{"formula": "InGaZnO4", "sg": "P2/m", "case": "Re on Ga's site, Ga and Zn ordered in rows, charge +2, spin 1, about Cs symmetry, nucleus: In with 6 O at 2.13 to 2.25 Å, 3.69 Å from the atom with the most spin, mean of 2 alike", "xc": "HSE06", "remark": "the isotropic part lacks core polarization", "isotropic hyperfine coupling constant a_iso for ¹¹⁵In [MHz]": 28.9, "¹¹⁵In dipolar hyperfine coupling T (A∥ = A_iso + 2T) [MHz]": 2.06}
{"formula": "indium zinc oxide (amorphous, 5 In per 1 Zn)", "case": "In atom (with a share of the trapped electrons; neighbours O at 2.15, 2.19, 2.25, 2.29 and 2.37 Å; nearest metal Zn at 2.88 Å; 2.88 Å from the defect) at interstitial H (charge -1; as a hydroxyl; nearest metals Zn at 2.5 Å, In at 2.7 Å, In at 2.9 Å, In at 2.9 Å and In at 3.1 Å)", "xc": "r2SCAN ΔSCF", "remark": "not checked against measurements; a learned potential made the glass; it may ionize in a larger cell; metals trap two of the electrons, and in HSE06 such forms are almost never as stable as charge +1; includes a lasting rearrangement of the glass; without the cell's charged background, about 0.2 eV higher per unit of positive charge", "ΔBE(In 3d) relative to the In mean in the defect-free film [eV]": -0.63}
{"formula": "N transport along the (101̄1)/[12̄10] symmetric tilt grain boundary in hexagonal close-packed Ti", "xc": "RPBE", "remark": "the same calculation in r2SCAN missed its lab check", "segregation energy from the energetically most favorable site in bulk titanium (negative if exothermic) [eV]": -0.05}
{"formula": "a single Ti adatom on Cu(110) under 1.5% of biaxial compression", "xc": "transition-state theory on PBEsol with r2SCAN+rVV10's prefactor", "remark": "not checked against measurements", "hopping rate per path in the easiest direction at 25 °C [s⁻¹]": 1.7e+10, "hopping rate per path in the easiest direction at 100 °C [s⁻¹]": 4.8e+10}
{"formula": "orthorhombic MoN (molybdenum mononitride)", "sg": "Pnma", "case": "Irᵢ", "xc": "PBEsol on r2SCAN geometries", "remark": "not checked against measurements; the perfect host can distort, which makes this less sure", "Ir defect formation energy (reference: elemental bulk Ir) [eV]": 8.13}
{"formula": "near-interface V_C at SiO₂/4H-SiC(11̄00)", "case": "4H-SiC side of interface 2, depth 5.6 Å, site with 4 Si neighbors", "xc": "r²SCAN", "remark": "one site in one model; the same calculation in HSE06 missed its lab check", "Fermi level above the 4H-SiC VBM at which charge states +2 and +1 have equal formation energy [eV]": 1.13, "Fermi level above the 4H-SiC VBM at which charge states +1 and 0 have equal formation energy [eV]": 1.40, "Fermi level above the 4H-SiC VBM at which charge states 0 and -1 have equal formation energy [eV]": 2.21, "Fermi level above the 4H-SiC VBM at which charge states -1 and -2 have equal formation energy [eV]": 2.36}
{"formula": "cubic MgO (magnesium oxide)", "sg": "Fm3̄m", "case": "B_Mg-B_Mg complex, charge +1, spin 1/2, about C2 symmetry, nucleus: O with 6 Mg at 2.01 to 2.15 Å, 4.04 Å from the atom with the most spin, mean of 2 alike", "xc": "HSE06", "remark": "this charge is never the stable one", "oxygen-17 hyperfine interaction tensor eigenvalue closest to zero [MHz]": -0.93, "intermediate-magnitude principal value of the ¹⁷O hyperfine tensor [MHz]": -0.94, "¹⁷O principal hyperfine coupling constant (largest in magnitude) [MHz]": -2.05, "core-polarization contribution to the ¹⁷O isotropic hyperfine coupling constant [MHz]": 0.21}
{"formula": "aluminum at the coincidence-lattice interface of copper (111) with the oxygen-terminated (0001) face of α-phase Al₂O₃", "case": "one solute per 0.72 nm² of interface, lattice-matched at 13:4 surface cells with a 13.9° twist, mismatch strain of -4.2% and -4.2% taken up by Al₂O₃", "xc": "PBEsol", "remark": "not checked against measurements; an idealized interface, with no sites tried inside the Al2O3; a lower, rearranged form isn't counted; it has slipped into the other material's first layer", "min E_seg vs. substitutional solute in bulk Cu (E_seg < 0: segregation favored) [eV]": -4.54}
{"formula": "rhombohedral lanthanum aluminate", "case": "Mg_Al-Hᵢ complex, minimum-energy configuration at every charge state", "xc": "HSEsol", "remark": "rough, as the host's stress is far from linear; not checked against measurements", "algebraically smallest eigenvalue of Pij, the elastic dipole tensor, in the 0 charge state (positive if the crystal expands) [eV]": 6.0, "P2 (q = 0), elastic dipole tensor eigenvalue with P1 ≤ P2 ≤ P3 (positive for expansion) [eV]": 12.0, "maximum eigenvalue of the elastic dipole tensor Pij for q = 0 (positive = expansive) [eV]": 19.3}
{"formula": "amorphous Ga-Zn oxide (Ga:Zn = 1:1)", "case": "O atom (bonded to 1 Ga and 2 Zn; 3.38 Å from the defect) at an O vacancy (charge +2; the missing O was bonded to 2 Ga and 2 Zn; nearest metals Ga at 2.2 Å, Zn at 2.4 Å, Zn at 2.5 Å, Ga at 2.6 Å and Ga at 3.2 Å)", "xc": "LAK on r2SCAN geometries", "remark": "such values missed their lab check; a learned potential made the glass", "NQCC C_Q for ¹⁷O [MHz]": 3.83}
{"formula": "hydroxylated monoclinic ZrO2(001), with 7.5 bridging OH per nm²", "case": "surface O atom (bonded to 2 Zr, and to Al of the adsorbate; 0.2 Å below the adsorbate-free surface's top heavy atom) beside the adsorbed product of the step O-H* + AlMe2Cl → O-AlMeCl* + CH4, coverage 0.93 per nm²", "xc": "r2SCAN ΔSCF on r2SCAN+rVV10 geometries", "remark": "its lab check passed, but had no case like this; the product may have lower forms", "O 1s BE (vs. E_vac of the adsorbate-free surface, one-point calibration to experiment) [eV]": 535.46, "O 1s binding energy shift relative to the substrate peak [eV]": 0.44, "initial-state O 1s chemical shift referenced to the substrate signal [eV]": 0.00, "core-hole screening contribution to the O 1s BE shift relative to the substrate signal [eV]": 0.44}
{"formula": "Si(100)-2×1 with the dangling bond of every dimer atom saturated by one H", "case": "etch step H(g) → H (on the site's neighbour Si), with the surface's Si-Si parted (the first reaction of H• near the Si-Si back bond of (*Si)2(*SiH)SiH; biaxially strained by +2%), 1.23 nm² supercell", "xc": "r2SCAN+rVV10", "remark": "its k-points omit Γ, so the gap may be too wide", "pre-reaction highest occupied energy level of the slab with respect to vacuum [eV]": -5.44, "position of the slab's lowest empty level prior to reaction, with the vacuum level set to zero [eV]": -3.79}
{"formula": "SiH2(NHtBu)2 adsorbed on bare β-Ga2O3(010)", "case": "coverage 0.49 per nm², intact", "xc": "r2SCAN+rVV10", "remark": "not checked against measurements; the surface is metastable, as it has a lower form; at best metastable, as a reacted form is lower in r2SCAN+rVV10; a bond of the surface opens", "adsorption energy, negative when adsorption is favourable [eV]": -3.50}
{"formula": "(101) surface of α-cristobalite SiO₂ with 4.9 Q³ silanols per nm²", "case": "reaction O-InMe2* + MeNH2 → O-InMe(NHMe)* + CH4 (co-reactant's ligand exchange; following O-H* + InMe3 → O-InMe2* + CH4; the grafted In is bonded to one O and one OH of the surface), 1.63 nm² surface cell", "xc": "HSE06-D3(BJ)//r2SCAN+rVV10 with a CCSD(T) cluster correction", "remark": "r2SCAN+rVV10 missed its lab check on barriers", "E_act (adsorbed reactants → TS) [eV]": 1.40, "transition state energy ETS referenced to the non-interacting reactants [eV]": 0.34}
{"formula": "indium gallium oxide (amorphous, 1 In per 2 Ga)", "case": "Ga atom (bonded to 5 O at 1.84 to 2.00 Å), pristine, quenched model 5", "xc": "r²SCAN", "remark": "such values missed their lab check; a learned potential made the glass", "⁷¹Ga quadrupole coupling constant (C_Q) [MHz]": -15.8, "EFG asymmetry parameter η": 0.88}
{"formula": "a-In–Ga–Zn–O with cation ratio In:Ga:Zn = 2:1:2", "case": "O atom (bonded to 2 In and 1 Zn; 3.01 Å from the defect) at interstitial H (charge -1; as H on metal; nearest metals Zn at 1.6 Å, In at 2.1 Å, In at 2.6 Å, In at 3.0 Å and In at 3.4 Å)", "xc": "LAK on r2SCAN geometries", "remark": "such values missed their lab check; a learned potential made the glass; usually not the lowest form at this charge", "NQCC C_Q for ¹⁷O [MHz]": 3.84}
{"formula": "gas-phase ion-pair formation e⁻ + ScH(NEtMe)2 → ScH(NEtMe)⁻ (rearranged) + NEtMe⁺ (rearranged) + e⁻", "xc": "B2GP-PLYP-D3(BJ)//ωB97X-D3(BJ)", "remark": "not checked against measurements", "thermochemical threshold at 0 K [eV]": 8.49}
{"formula": "the reactant complex of the gas-phase ligand exchange TaH3Cl2 + SiH4 → TaH4Cl + SiH3Cl", "case": "singlet", "xc": "r2SCAN-D4//ωB97X-D3(BJ)", "remark": "not checked against measurements", "H(298 K) − ΣH(free reactants, 298 K) [kJ/mol]": -11.9}
{"formula": "Pca2_1 Hf₀.₅Zr₀.₅O₂ (010) slab in vacuum (6 cation layers)", "case": "peroxo species formed by adding 1 O to each surface of a 27 Å² cell, c-axis polarization, Hf and Zr occupying alternate cation planes", "xc": "r2SCAN+rVV10", "remark": "not checked against measurements; the bare film is only metastable", "E_ads per O bound as peroxide (vs. bare film + O₂, negative if favorable) [eV]": 0.028, "ionisation potential shift relative to the clean slab (measured from the bulk valence band maximum, averaged over the two faces) [eV]": 0.00}
{"formula": "amorphous In₃GaZn₂O₈ capped with amorphous Al₂O₃", "case": "O vacancy (charge 0; 5.2 Å into the amorphous In3GaZn2O8 from the interface; nearest its centre are Zn at 1.5 Å, Zn at 1.8 Å and In at 2.0 Å) in a stack", "xc": "PBEsol on HSE06 geometries", "remark": "atoms' shifts narrowly missed their lab check; one small model of the interface", "defect-induced initial-state Zn 2p core-level shift for one atom 1.5 Å from the defect center [eV]": 0.83, "defect-induced initial-state Zn 2p core-level shift for one atom 1.8 Å from the defect center [eV]": 0.56, "defect-induced initial-state In 3d core-level shift for one atom 2.0 Å from the defect center [eV]": 0.30, "defect-induced initial-state O 1s core-level shift for one atom 2.6 Å from the defect center [eV]": 0.24, "defect-induced initial-state In 3d core-level shift for one atom 2.6 Å from the defect center [eV]": 0.21, "defect-induced initial-state O 1s core-level shift for one atom 2.7 Å from the defect center [eV]": 0.26}
{"formula": "polar orthorhombic (Pca21) ZrO₂ with Nd on 6.25% of the cation sites and compensating vacancies on 1.56% of the O sites", "case": "(111) film, biaxial strain ε = 0%, one quasi-random cation arrangement in a Zr₃₀Nd₂O₆₃ cell", "xc": "r2SCAN+rVV10", "average QTAIM atomic charge of Zr [e]": 2.69}
{"formula": "ZB gallium arsenide", "case": "Cu_Ga-Hᵢ complex, charge -1, atom: Cu with 1 H at 1.72 Å and 3 As at 2.32 Å, part of the defect", "xc": "r2SCAN ΔSCF", "remark": "such values missed their lab check, which had only other elements; one k-point can split like atoms by about 0.3 eV", "ΔEB(Cu 2p) relative to Cu_Ga (q = -2) [eV]": 0.64, "Cu 2p BE shift due to initial-state effects, relative to the Cu-on-Ga defect at q = -2 [eV]": 0.48, "final-state screening term in ΔEB(Cu 2p) relative to Cu_Ga(q = -2) [eV]": 0.16}
{"formula": "tetragonal TiAlN₂", "sg": "I4₁/amd", "case": "V_Ti–Br complex, Br surrounded by 6 N, 3 Ti and 1 Al, one Al atom leaving its own site for an Ti site", "xc": "r²SCAN", "remark": "rough, from a coarse k-mesh", "relaxation volume [Å³]": 12.6}
{"formula": "Co_W at the (112)[11̄0] symmetric tilt grain boundary in C11b WSi₂", "case": "solute on the most highly compressed W site, 0.82 nm² of boundary per solute atom", "xc": "r²SCAN", "remark": "not checked against measurements", "segregation energy relative to a substitutional site in bulk WSi₂ (negative = favorable segregation) [eV]": -0.52}
{"formula": "w-aluminum nitride", "case": "Zr_Al-Vac_N complex, charge -1, spin 1/2, about Cs symmetry, nucleus: N with 4 Al at 1.87 to 1.95 Å, 3.52 Å from the atom with the most spin, mean of 2 alike", "xc": "r2SCAN on HSE06 geometries", "remark": "in a test radical the isotropic part was over 25% off the all-electron value", "isotropic hyperfine parameter A_iso of ¹⁴N [MHz]": 26.3, "¹⁴N dipolar HFCC A_dip (A∥ = A_iso + 2A_dip) [MHz]": 2.56}
{"formula": "gaseous IrCl(CO)", "case": "name: carbonylchloroiridium", "xc": "G0W0@ωB97X-D3(BJ)//ωB97X-D3(BJ)", "remark": "not checked against measurements", "binding energy of occupied level 1 counted down from the HOMO, degenerate levels counted once [eV]": 9.8, "binding energy of occupied level 2 counted down from the HOMO, degenerate levels counted once [eV]": 10.1, "binding energy of occupied level 3 counted down from the HOMO, degenerate levels counted once [eV]": 10.1, "binding energy of occupied level 4 counted down from the HOMO, degenerate levels counted once [eV]": 10.9, "binding energy of occupied level 5 counted down from the HOMO, degenerate levels counted once [eV]": 11.3, "binding energy of occupied level 6 counted down from the HOMO, degenerate levels counted once [eV]": 11.9}
{"formula": "hydroxylated m-HfO₂(001) slab carrying 7.6 bridging OH groups per square nanometre", "case": "reaction O-H* + (O)2GaMe* → (O)3Ga* + CH4 (later ligand exchange; following O-H* + GaMe3 → O-GaMe2* + CH4 and then O-H* + O-GaMe2* → (O)2GaMe* + CH4; the grafted Ga is bonded to three O of the surface), 1.06 nm² surface cell", "xc": "transition-state theory on RPBE//r2SCAN+rVV10", "remark": "r2SCAN+rVV10 missed its lab check on barriers; a higher saddle may lie on the way; may be largely strain", "decadic logarithm of the unimolecular rate constant in s⁻¹ for barrier crossing at 100 °C": -14.8, "decadic logarithm of the unimolecular rate constant in s⁻¹ for barrier crossing at 200 °C": -8.9, "decadic logarithm of the unimolecular rate constant in s⁻¹ for barrier crossing at 300 °C": -5.1, "decadic logarithm of the unimolecular rate constant in s⁻¹ for barrier crossing at 400 °C": -2.5}
{"formula": "third transition state in the aqueous cleavage of the Ge-Ge bond of Ge(GeH3)(OH)2-GeH3 (a cluster model of germanium) by HF2⁻", "case": "4 further explicit waters, etchant at 1 mol/L, associative path; at this point: H transfer", "xc": "ωB97M-V/SMD//B3LYP-D4", "intrinsic atomic orbital (IAO) charge on the Ge center [e]": 1.38, "IAO charge on the leaving Ge [e]": -0.17}
{"formula": "indium zinc oxide (amorphous, 1 In per 2 Zn)", "case": "H atom (neighbours In at 1.88 Å (which has 4 O), Zn at 2.00 Å (4 O), In at 2.24 Å (5 O); nearest O at 2.51 and 2.54 Å) at interstitial H (charge -1; as H on metal; nearest metals In at 1.9 Å, Zn at 2.0 Å, In at 2.2 Å, In at 3.2 Å and In at 3.2 Å)", "xc": "LAK on r2SCAN geometries", "remark": "such values missed their lab check, which had only other elements; a learned potential made the glass; usually not the lowest form at this charge; the sign means little, as η is near 1", "C_Q (e²qQ/h) of ²H [MHz]": 0.035, "EFG asymmetry parameter η": 0.89}
{"formula": "cubic Ga₇AlAs₈", "sg": "F4̄3m", "case": "Sb_Ga, ordered alloy, Wyckoff position 4a, coordinated by 4 As at an average distance of 2.46 Å", "xc": "DD-RSH-CAM", "remark": "a further charge may be stable", "highest stable defect charge state [e]": 2, "lowest stable charge state [e]": 0.00}
{"formula": "otherwise clean adatom-terminated Ge(111)(2×2)", "case": "reaction F* + H* → HF(g) (recombinative desorption) at an adatom and the nearest rest atom (Ge-F and Ge-H), surface cell area 1.66 nm²", "xc": "r2SCAN+rVV10", "TS distance between the F and H atoms that become bonded [Å]": 1.21, "transition-state interatomic distance of the Ge–H bond broken in the reaction [Å]": 1.78, "transition-state interatomic distance of the Ge–F bond broken in the reaction [Å]": 2.09, "lower bound on the size of the imaginary frequency along the reaction coordinate at the TS [cm-1]": 871}
{"formula": "indium zinc oxide (amorphous, 1 In per 3 Zn)", "case": "Zn atom (bonded to 4 O; 1.99 Å from the defect) at an O vacancy (charge +2; the missing O was bonded to 4 Zn; nearest metals Zn at 1.8 Å, Zn at 1.9 Å, Zn at 2.0 Å, Zn at 2.1 Å and Zn at 3.0 Å)", "xc": "LAK on r2SCAN geometries", "remark": "such values missed their lab check; a learned potential made the glass", "C_Q(⁶⁷Zn) [MHz]": -14.3}